First-principles data

| formula | space group | case | theory | remark | average DOS within approximately ±0.4 eV of the Fermi level [states/eV per atom] |
|---|---|---|---|---|---|
| Ba2Mg4Sn3Bi | P-4m2, #115 | neutral antisite Bi on the Ba sublattice, 30-atom supercell | r²SCAN+SOC | doubtful | 0.240 |
| CaTaAs2 | R-3m, #166 | substitutional La impurity at the Ca site, 1/7 substitution | optB88-vdW | - | 0.466 |